* gas-phase ligand-exchange reaction RhCl(CO)2 + AlI3 → RhI(CO)2 + AlClI2: ωB97M-V//ωB97X-D3(BJ) (remark: not checked against measurements) ΔH of reaction at 298 K -40.0 kJ mol⁻¹, free enthalpy of reaction Δ_rG at 100 °C and 1 bar -43.6 kJ mol⁻¹, free enthalpy of reaction Δ_rG at 200 °C and 1 bar -44.7 kJ mol⁻¹, free enthalpy of reaction Δ_rG at 300 °C and 1 bar -45.8 kJ mol⁻¹, free enthalpy of reaction Δ_rG at 400 °C and 1 bar -46.9 kJ mol⁻¹